Relaxed structures from a DFT study of a regular Ge-Ge bond near the interface of GeO2 on Ge(001) (model 2)

They can include metastable forms and reference structures, such as a clean host or a free molecule. Learned potentials proposed many of the starting structures, and made any amorphous part.

A reaction's end (Ge124H6O64), relaxed in HSE06:
194
Lattice="11.3532 0 0 0 11.3532 0 -0.3471 0.6245 28.2975" pbc="T T T"
O 11.119 2.507 0.089
Ge 4.591 4.299 0.087
O 6.22 8.155 0.141
Ge 7.655 1.659 0.188
O 0.697 8.369 0.206
O 4.005 9.794 0.335
O 9.864 10.144 0.895
O 9.544 4.487 1.046
Ge 5.215 8.952 1.342
Ge 2.92 5.673 1.411
Ge 5.87 2.813 1.547
Ge 11.08 9.003 1.548
Ge 8.408 5.71 1.649
Ge 8.717 11.323 1.629
Ge 2.257 0.742 1.759
Ge 0.387 2.426 1.755
Ge 1.383 4.396 2.845
Ge 4.126 7.265 2.842
Ge 6.914 10.135 2.815
Ge 9.821 7.303 2.853
Ge 4.203 1.63 2.958
Ge 1.296 10.213 3.01
Ge 9.927 1.487 3.123
Ge 6.973 4.374 3.073
Ge 11.269 5.843 4.238
Ge 5.583 0.163 4.346
Ge 2.722 8.677 4.301
Ge 8.331 8.669 4.266
Ge 8.459 2.979 4.414
Ge 2.813 3.09 4.371
Ge 5.551 5.893 4.358
Ge 11.271 0.115 4.574
Ge 1.298 7.255 5.729
Ge 4.171 10.073 5.748
Ge 1.401 1.622 5.801
Ge 6.994 1.573 5.794
Ge 9.896 4.435 5.752
Ge 4.162 4.484 5.822
Ge 7.016 7.259 5.771
Ge 9.75 10.034 5.799
Ge 2.78 0.165 7.185
Ge -0.05 3.026 7.192
Ge 5.583 3.02 7.197
Ge 8.45 5.832 7.169
Ge 2.718 5.876 7.203
Ge 11.212 8.636 7.181
Ge 5.593 8.671 7.181
Ge 8.396 11.497 7.212
Ge 4.171 1.584 8.626
Ge 9.853 1.585 8.58
Ge 1.333 4.436 8.638
Ge 7.015 4.431 8.601
Ge 9.843 7.222 8.643
Ge 4.175 7.265 8.607
Ge 1.304 10.106 8.556
Ge 6.99 10.086 8.631
Ge 2.743 3.003 10.05
Ge 8.431 3 9.992
Ge 5.58 5.826 10.037
Ge 8.403 8.646 10.034
Ge 2.744 8.707 9.96
Ge -0.083 11.53 10.014
Ge 5.584 11.516 10.033
Ge -0.074 5.831 10.069
Ge 6.999 1.602 11.418
Ge 9.837 4.39 11.438
Ge 1.4 7.285 11.413
Ge 4.143 10.09 11.417
Ge 9.854 10.075 11.405
Ge 1.323 1.587 11.486
Ge 4.164 4.407 11.487
Ge 6.976 7.247 11.483
Ge 8.429 5.803 12.846
Ge -0.012 8.697 12.799
Ge 8.382 11.477 12.77
Ge -0.116 3.007 12.905
Ge 5.573 2.962 12.897
Ge 2.794 5.902 12.892
Ge 5.486 8.651 12.874
Ge 2.792 11.518 12.866
Ge 9.942 7.246 14.15
Ge 9.763 1.498 14.213
Ge 6.902 10.141 14.192
Ge 6.99 4.398 14.282
Ge 1.304 4.535 14.259
Ge 1.407 10.074 14.266
Ge 4.187 1.521 14.369
Ge 4.151 7.272 14.473
Ge 8.294 8.538 15.339
Ge 8.324 2.889 15.616
Ge 2.743 3.094 15.569
Ge -0.055 11.506 15.554
Ge 5.989 6.11 15.749
Ge -0.144 5.911 15.763
Ge 5.598 11.412 15.849
O 7.402 7.144 15.925
Ge 2.676 8.692 15.882
H 3.593 3.941 16.529
Ge 1.008 1.945 16.806
O 8.83 9.307 16.828
Ge 9.922 4.157 16.896
Ge 6.996 1.581 17.186
Ge 1.019 7.477 17.311
Ge 4.375 9.755 17.287
Ge 10.344 10.071 17.259
H 3.413 0.403 17.508
O -0.141 3.093 17.48
O 5.892 5.645 17.474
O 5.179 8.168 17.484
O 0.003 8.792 17.931
O 5.833 2.644 18.048
O 9.1 4.44 18.434
Ge 2.393 1.058 18.475
O 9.92 11.229 18.506
Ge 5.712 6.97 18.616
H 4.114 10.127 18.744
O 1.617 6.633 18.76
Ge 8.286 0.416 18.901
O 7.269 10.316 18.963
O 3.279 2.341 19.302
O 1.746 11.153 19.521
Ge 4.993 2.436 19.558
O 6.959 7.634 19.655
O 4.606 6.294 19.803
Ge 9.76 4.348 20.036
O 5.489 0.876 20.181
H 8.412 1.109 20.256
O 10.681 5.819 20.274
Ge 1.069 5.966 20.284
Ge 7.318 9.214 20.298
O 10.728 2.943 20.448
O 1.729 4.362 20.59
O 5.346 3.642 20.745
O 8.35 4.124 21.015
O 8.883 9.105 21.012
Ge 1.107 11.317 21.141
Ge 5.076 5.305 21.163
Ge 0.813 3.119 21.428
O 10.767 11.045 21.361
O 1.588 1.579 21.602
O 1.523 6.965 21.642
O 6.314 9.941 21.555
Ge 5.706 11.56 21.771
O 6.474 5.89 22.017
O 1.837 10.02 22.011
O 3.793 5.402 22.325
O 3.958 8.298 22.313
Ge 9.777 9.937 22.262
Ge 7.854 4.933 22.463
Ge 2.951 6.881 22.636
O 6.558 1.404 22.681
O 4.237 11.292 22.654
Ge 3.33 9.839 22.849
O 0.399 3.62 23.04
O 9.218 5.886 22.957
O 10.412 8.579 23.14
O 8.822 10.94 23.325
O 7.456 3.854 23.757
Ge 9.37 7.367 23.847
O 7.729 7.972 24.004
Ge 6.72 2.337 24.14
O 0.603 11.043 24.257
O 2.668 6.921 24.359
H 1.321 10.41 24.418
O 2.959 9.7 24.566
O 2.539 2.727 24.741
Ge 0.885 3.28 24.676
Ge 8.467 11.215 25.01
O 5.298 2.736 25.051
O 7.835 1.482 25.165
O 10.242 7.079 25.307
O 5.113 8.142 25.346
Ge 3.365 8.177 25.364
Ge 6.824 8.488 25.408
O -0.117 2.105 25.482
O 0.696 4.808 25.456
O 7.152 10.199 25.569
Ge 0.108 11.748 25.764
Ge 3.806 2.723 25.931
O 9.844 11.127 26.084
Ge 10.765 5.698 26.205
O 9.371 4.704 26.559
O 7.523 7.554 26.7
O 3.81 1.289 26.939
O 2.536 8.109 26.876
O 3.562 4.114 26.962
O 1.266 11.334 27.006
H 6.645 1.803 27.207
O 0.141 6.377 27.623
O 5.36 6.086 27.669
Ge 2.682 11.773 27.98
Ge 9.18 3.858 28.085
Ge 1.326 7.59 28.07
Ge 6.622 7.212 28.158
